Calculated properties

Compound  Space group  System  Functional  Remark  Result
AuGaSe2  P42/m, tetragonal  (101) slab, film thickness 4.4 Å  DFT-LDA  -  ionization energy 5.69 eV
Ti4WCo3  P4/mmm, tetragonal  -  r2SCAN+rVV10  -  DOS near EF (about ±0.2 eV) 0.899 states/eV per atom
P4N3Cl11  R3, rhombohedral  As_N defect, substituted fraction x = 1/6  SCAN0  -  calculated largest gap near EF 4.282 eV; calculated electronic gap between occupied and empty levels 4.282 eV
ScMn2Al5  I4/mmm, tetragonal  neutral V_Sc defect, vs. pure elements, 32 atoms/cell  DFT (PBEsol)  -  ΔEf 2.63 eV
cubic niobium-tin  -  -  DFT (PBEsol)  -  DOS near EF (about ±0.4 eV) 1.171 states/eV per atom
Cu3Ta2O8  P-1, triclinic  -  hybrid DFT (HSE06)  not the ground state  atomic volume 11.7 Å^3/atom
Ti2Rh  Cmcm, orthorhombic  (001) slab, film thickness 10.9 Å  hybrid DFT (HSE06)  -  E_vac − EF 4.40 eV
Cd2Zn4S5Se  Pm, monoclinic  Al_Cd defect (next to 3 S and 1 Se), substituted fraction x = 1/4  hybrid DFT (HSE06)  -  calculated largest gap near EF 2.463 eV; calculated electronic gap between occupied and empty levels 0.000 eV